Simulation summary

amorphous In-Ga-Zn oxide (In:Ga:Zn = 5:1:6), Zn atom (bonded to 4 O; 3.54 Å from the defect) at an O vacancy holding one H (charge -1; as H on metal; the missing O was bonded to 2 In and 2 Zn; nearest metals Zn at 1.8 Å, In at 2.0 Å, Zn at 2.3 Å, In at 2.7 Å and In at 3.7 Å) by r²SCAN (remark: not checked against measurements; a learned potential made the glass; it may ionize in a larger cell; metals trap two of the electrons, and in HSE06 such forms are almost never as stable as charge +1; without the cell's charged background, about 0.2 eV higher per unit of positive charge; with the core hole its sign may differ) -> Zn 1s XPS binding energy shift (initial-state approximation) referenced to the mean of all Zn sites in the defect-free film -0.32 eV, change in the atom's initial-state Zn 1s binding energy on introducing the defect -0.15 eV